According to r2SCAN+U, V2OF5 (P1) has a shortest V–O bond length of 1.64 Å and a shortest V–F bond length of 1.89 Å. At the r2SCAN meta-GGA level, Ir4RhMn (C2/m, monoclinic) shows a first-neighbor distance r(Ir–Ir) of 2.68 Å, a shortest Mn–Ir bond length of 2.69 Å and a shortest Rh–Ir bond length of 2.70 Å. At the r2SCAN meta-GGA level, Ga3Ni2Mg2 (C2/m, monoclinic) shows a shortest Ni–Ga bond length of 2.37 Å and a shortest Mg–Ni bond length of 2.59 Å. At the r2SCAN meta-GGA level, InZr4GeC2 (P-6m2, hexagonal) shows a shortest Zr–C bond length of 2.30 Å, a shortest Zr–Ge bond length of 2.90 Å and a shortest Zr–In bond length of 3.17 Å. According to r2SCAN meta-GGA, PdZr6N (P-1, triclinic) has a shortest Zr–N bond length of 2.20 Å and a shortest Zr–Pd bond length of 2.67 Å. According to r2SCAN+U+rVV10, VK2Cl6 (Pnnm, orthorhombic) has a shortest V–Cl bond length of 2.30 Å and a shortest K–Cl bond length of 3.25 Å. At the r2SCAN+rVV10 level, C8H20Cl3NPd (Immm, orthorhombic) shows a shortest H–C bond length of 1.09 Å, a shortest N–C bond length of 1.51 Å and a shortest Pd–Cl bond length of 2.29 Å. At the r2SCAN meta-GGA level, Ga5Co6Zr (Cmmm, orthorhombic) shows a shortest Co–Ga bond length of 2.47 Å and a shortest Zr–Co bond length of 2.58 Å.